First-principles data

Q: What does DFT (r2SCAN) give for the C_O-Sn_Hf associate in m-hafnium oxide?
A: The lowest energy found relative to the nearest pair (charge -2, 4.6 Å apart) is 0.80 eV and the lowest energy found relative to the nearest pair (charge -2, 4.92 Å apart) is 0.87 eV.